{"formula": "fluorinated (-111) surface of monoclinic HfO2 with 18.3 F atoms per nm²", "case": "surface Hf atom (bonded to 4 F and 4 O; 2.2 Å below the adsorbate-free surface's top heavy atom) beside intact adsorbed HCOOH, surface coverage 0.76 nm⁻²", "xc": "PBEsol ΔSCF on r2SCAN+rVV10 geometries", "remark": "its lab check passed, but had no case like this; the surface is metastable, as it has a lower form; a bond of the surface opens; less sure for a transition metal in a compound", "XPS chemical shift of Hf 4f7/2 from the substrate component [eV]": 0.91}
{"formula": "(101) face of alpha-cristobalite SiO2 carrying 4.9 hydroxyls per square nanometre as single silanols", "case": "Hf atom (in C8H21HfN2O; bonded to O and 2 N, and to 2 O of the surface) of the adsorbed product of the step O-Hf(NEt2)3* + H2O → O-Hf(NEt2)2(OH)* + HNEt2 (earlier: Hf(NEt2)4 binds at O-H and loses NEt2 as HNEt2), surface coverage 0.61 nm⁻²", "xc": "r2SCAN ΔSCF on r2SCAN+rVV10 geometries", "remark": "not checked against measurements; the product may have lower forms; less sure for a transition metal in a compound", "core-level Hf 4f7/2 binding-energy shift (relative to Hf bonded to 4 N in gaseous Hf(NEt2)4) [eV]": 1.04, "initial-state part of the Hf 4f7/2 shift (relative to Hf bonded to 4 N in gaseous Hf(NEt2)4) [eV]": 1.26, "final-state (screening) part of the Hf 4f7/2 shift (relative to Hf bonded to 4 N in gaseous Hf(NEt2)4) [eV]": -0.22}